| formula | symmetry | experimental value | functional | result |
|---|---|---|---|---|
| Au6CTe | P-6m2 | - | TPSS | DOS within ~0.2 eV of EF 0.392 states/eV per atom |
| orthorhombic copper silver selenide (AgCuSe) | Cmcm | AgCuSe (eucairite): density = 7.7 g/cm³ | r²SCAN | unit-cell parameter a 4.078 Å; b lattice parameter 7.252 Å; c lattice constant 8.136 Å; volumetric mass density 6.912 g/cc; mean NN distance 2.440 Å; smallest first-neighbour distance of selenium 2.380 Å |